First-principles data

[vdW-DF2] LaPtGa (P63/mmc): formation enthalpy = -1.07 eV/atom
[DFT-PBEsol] monoclinic ScSi2 (scandium disilicide) (P2_1/m, #11), on the lattice of TiSi2: lowest optical phonon frequency at Γ (imaginary shown as negative) = 201.7 1/cm